Computed values

Calculations on In4CrBr7 in C2/m with r2SCAN+U+rVV10 yield a Cr–Br nearest-neighbor distance of 2.54 Å and an In–Br nearest-neighbor distance of 2.85 Å. Calculations on ordered Na1.5Li0.5BeF4 in P2_1/c with DFT (r2SCAN) yield a Be–F nearest-neighbor distance of 1.53 Å, a Li–F nearest-neighbor distance of 1.85 Å and a Na–F nearest-neighbor distance of 2.24 Å.